Simulation summary

Nb3MoCo12 (P4/mmm), -1% biaxial strain in the (001) plane by PBE -> volume 11.7 Å³ per atom